Computed values

polar orthorhombic (Pca21) ZrO2 with Nd on 6.25% of the cation sites and compensating vacancies on 1.56% of the O sites, (111) film at 0% biaxial strain, one quasi-random Zr30Nd2O63 cell, single domain, axis 1 the long one and 3 along the polarization as counted from fluorite by DFT-r2SCAN (remark: not checked against measurements) -> piezoelectric stress constant e33 -1.45 C/m2, piezoelectric stress constant e31 -1.76 C/m2, piezoelectric stress constant e32 -1.85 C/m2, piezoelectric stress constant e15 -0.30 C/m2, piezoelectric stress constant e24 0.70 C/m2
polar orthorhombic (Pca21) ZrO2 with Tm on 12.5% of the cation sites and compensating vacancies on 3.12% of the O sites, stress-free, one quasi-random Zr28Tm4O62 cell, single domain, axis 1 the long one and 3 along the polarization as counted from fluorite by DFT-r2SCAN (remark: not checked against measurements; the polar phase is strongly distorted; functionals disagree widely) -> piezoelectric stress constant e33 -0.16 C/m2
wurtzite AlN with Mg on 16.7% of the cation sites and Ta on 8.33% of the cation sites, stress-free, one quasi-random Al36Mg8Ta4N48 cell, single domain by DFT (LDA) (remark: not checked against measurements) -> piezoelectric stress constant e33 2.00 C/m2, piezoelectric stress constant e31 -0.63 C/m2, piezoelectric stress constant e15 -0.32 C/m2, e31,f -1.51 C/m2
wurtzite-type Zn0.67Mg0.33O containing Ce at 2.08% of cation sites and charge-balancing cation vacancies at 2.08% of cation sites, zero stress, single Zn30Mg16CeO48 SQS, monodomain state by DFT (LDA) (remark: not checked against measurements) -> piezoelectric stress constant e33 1.57 C/m2, piezoelectric stress constant e31 -0.49 C/m2, piezoelectric stress constant e15 -0.37 C/m2, e31,f -1.30 C/m2
wurtzite AlN with 8.33% Sr and 8.33% Zr on the cation sublattice, zero stress, single Al40Sr4Zr4N48 SQS, monodomain state by DFT-HSE06 (remark: not checked against measurements) -> piezoelectric stress constant e33 1.49 C/m2, piezoelectric stress constant e31 -0.58 C/m2, piezoelectric stress constant e15 -0.38 C/m2, e31,f -1.15 C/m2
nitrogen-doped polar orthorhombic HfO2 (space group Pca2_1), N on 3.12% of anion sites, compensating V_O on 1.56% of O sites, fully relaxed Hf32O61N2 supercell, single-domain, x_1 along the long axis and x_3 along P, with P referenced to fluorite by DFT-PBEsol (remark: not checked against measurements) -> piezoelectric stress constant e33 -1.05 C/m2, piezoelectric stress constant e31 -1.31 C/m2, piezoelectric stress constant e32 -1.24 C/m2, piezoelectric stress constant e15 -0.17 C/m2, piezoelectric stress constant e24 0.65 C/m2
wurtzite-type Al0.75Sc0.25N substituted with zinc on 18.8% of the cation sites and compensating nitrogen vacancies on 6.25% of the nitrogen sites, zero stress, single Al27Sc12Zn9N45 SQS, monodomain state by DFT-PBEsol (remark: not checked against measurements) -> piezoelectric stress constant e33 2.27 C/m2, piezoelectric stress constant e31 -0.52 C/m2, piezoelectric stress constant e15 -0.21 C/m2, e31,f -1.97 C/m2
Pca2₁ ZrO2 with 6.25% Pb on cation sites, compensated by vacancies on 3.12% of O sites, stress-free, one Zr30Pb2O62 SQS, monodomain, 1 = long axis, 3 = polarization direction with fluorite as the nonpolar reference by r2SCAN+rVV10 (remark: not checked against measurements) -> piezoelectric stress constant e33 -1.45 C/m2, piezoelectric stress constant e31 -1.68 C/m2, piezoelectric stress constant e32 -2.08 C/m2, piezoelectric stress constant e15 -0.25 C/m2, piezoelectric stress constant e24 0.65 C/m2
wurtzite GaN with 8.33% Li and 8.33% Nb on the cation sublattice, zero stress, single Ga40Li4Nb4N48 SQS, monodomain state by DFT-PBEsol (remark: not checked against measurements) -> piezoelectric stress constant e33 0.82 C/m2, piezoelectric stress constant e31 -0.46 C/m2, piezoelectric stress constant e15 -0.22 C/m2, e31,f -0.73 C/m2
wurtzite GaN with 25% Ca and 25% Si on the cation sublattice, zero stress, single Ga24Ca12Si12N48 SQS, monodomain state by DFT (LDA) (remark: not checked against measurements) -> piezoelectric stress constant e33 1.33 C/m2, piezoelectric stress constant e31 -0.38 C/m2, piezoelectric stress constant e15 -0.22 C/m2, e31,f -0.96 C/m2
polar orthorhombic (Pca21) Hf0.5Zr0.5O2 with uncompensated vacancies on 1.56% of the O sites, (111) film at +2% biaxial strain, one quasi-random Hf16Zr16O63 cell, single domain, axis 1 the long one and 3 along the polarization as counted from fluorite by DFT-PBEsol (remark: not checked against measurements) -> piezoelectric stress constant e33 -1.54 C/m2, piezoelectric stress constant e31 -2.20 C/m2, piezoelectric stress constant e32 -1.72 C/m2, piezoelectric stress constant e15 -0.36 C/m2, piezoelectric stress constant e24 0.74 C/m2
wz-GaN with a cation-site Nd concentration of 25%, zero stress, single Ga36Nd12N48 SQS, monodomain state by DFT-PBEsol (remark: not checked against measurements) -> piezoelectric stress constant e33 1.25 C/m2, piezoelectric stress constant e31 -0.65 C/m2, piezoelectric stress constant e15 -0.40 C/m2, e31,f -1.20 C/m2
Pca2₁ Hf0.5Zr0.5O2 with 18.8% Yb on cation sites, compensated by vacancies on 4.69% of O sites, stress-free, one Hf13Zr13Yb6O61 SQS, monodomain, 1 = long axis, 3 = polarization direction with fluorite as the nonpolar reference by DFT-r2SCAN (remark: not checked against measurements; the polar phase is strongly distorted) -> piezoelectric stress constant e33 -0.35 C/m2, piezoelectric stress constant e31 -0.06 C/m2, piezoelectric stress constant e32 -0.64 C/m2, piezoelectric stress constant e15 0.19 C/m2, piezoelectric stress constant e24 0.76 C/m2
Pca2₁ HfO2 with 3.12% Mg on cation sites, compensated by vacancies on 1.56% of O sites, single-domain (001) epitaxial film at +2% in-plane biaxial strain, single Hf31MgO63 SQS, 1 ∥ long axis, 3 ∥ polarization defined relative to the fluorite phase by DFT-r2SCAN (remark: not checked against measurements) -> piezoelectric stress constant e33 -1.95 C/m2, piezoelectric stress constant e31 -3.39 C/m2, piezoelectric stress constant e32 -1.91 C/m2, piezoelectric stress constant e15 -0.66 C/m2, piezoelectric stress constant e24 0.35 C/m2
wurtzite AlN with Sc on 16.7% of the cation sites, with the dopants filling adjacent basal planes in turn, stress-free, Al40Sc8N48 cell, single domain by DFT-PBEsol -> piezoelectric stress constant e33 1.64 C/m2, piezoelectric stress constant e31 -0.59 C/m2, piezoelectric stress constant e15 -0.37 C/m2, e31,f -1.26 C/m2
o-ZrO2 (Pca2₁, polar) with 3.12% of O sites vacant and uncompensated, (001) film, biaxial misfit strain 0%, Zr32O62 computational cell, one domain, axis 1 longest, P defined relative to fluorite and pointing along axis 3 by DFT-PBEsol (remark: not checked against measurements) -> piezoelectric stress constant e33 -1.92 C/m2, piezoelectric stress constant e31 -1.37 C/m2, piezoelectric stress constant e32 -1.72 C/m2, piezoelectric stress constant e15 -0.23 C/m2, piezoelectric stress constant e24 0.76 C/m2